MgZnSiGeO6 (space group R3), Cd substituting for Mg, 1 in 4 | PET-OMat-S+D3(BJ) (machine-learned potential) | energy of substitution: 4.27 eV
trigonal TaWS2Se2 (space group P3m1), phosphorus-on-sulfur substitution (PS) (next to 3 Ta), sublattice concentration 1/8 | PET-OMat-S (machine-learned potential) (remark: doubtful: it includes the strain energy of another functional's geometry) | energy of substitution: 1.76 eV
trigonal SnSi2Ge3 (space group P3m1), iron-on-tin substitution (FeSn), sublattice concentration 1/4 | LDA (remark: doubtful: it includes the strain energy of another functional's geometry) | energy of substitution: 1.15 eV
monoclinic Ge5Si (space group Cm), antimony-on-germanium substitution (SbGe) (next to 2 Ge and 2 Si), +1% (001) epitaxial strain, dopant fraction 1/25 | SevenNet-0 (machine-learned potential) | energy of substitution: 0.41 eV
orthorhombic InGaAsSb (space group Pmm2), silicon-on-gallium substitution (SiGa), sublattice concentration 1/8 | r2SCAN+rVV10 | energy of substitution: 1.30 eV
tetragonal MgZnO2 (space group P4/mmm), indium-on-magnesium substitution (InMg), sublattice concentration 1/8 | PBEsol | energy of substitution: 4.51 eV
tetragonal TaC (space group I4/mmm), nitrogen-on-carbon substitution (NC), -1.6% (001) epitaxial strain, dopant fraction 1/16 | PBE | energy of substitution: -0.81 eV
NbReS3Te (space group P3m1), Bi substituting for Te, 1 in 4 | PBE+D3(BJ) | energy of substitution: -0.08 eV
wurtzite InN (space group P63mc), cadmium-on-indium substitution (CdIn), sublattice concentration 1/18 | PBE (remark: doubtful: it includes the strain energy of another functional's geometry) | energy of substitution: 2.01 eV
Y2Ge2Te5 (space group P-3m1), Sn substituting for Ge, 1 in 8 | optB88-vdW (remark: doubtful: it includes the strain energy of another functional's geometry) | energy of substitution: -0.33 eV
Zr3TiPt4Si4 (space group Pm), Pd substituting for Pt (site 4 of 4), 1 in 8 | SevenNet-0 (machine-learned potential) | energy of substitution: 0.45 eV
rhombohedral Al4C3 (space group R-3m), magnesium-on-aluminum substitution (MgAl) (site 1 of 2), sublattice concentration 1/16 | PBEsol | energy of substitution: 2.45 eV
312 MAX phase Ti3C2Ge, niobium-on-titanium substitution (NbTi) (6-fold site), sublattice concentration 1/24 | LDA (remark: doubtful: it includes the strain energy of another functional's geometry) | energy of substitution: 0.53 eV
orthorhombic MnCoB4 (space group Pmm2), gallium-on-cobalt substitution (GaCo), sublattice concentration 1/4 | PBEsol | energy of substitution: 3.28 eV
rhombohedral InGaAl2O6 (space group R3), zinc-on-aluminum substitution (ZnAl) (site 2 of 2), sublattice concentration 1/8 | MACE-MPA-0+D3(BJ) (machine-learned potential) | energy of substitution: 5.05 eV
monoclinic KO3Cl, selenium-on-chlorine substitution (SeCl), sublattice concentration 1/8 | PBE (remark: doubtful: it includes the strain energy of another functional's geometry) | energy of substitution: -1.35 eV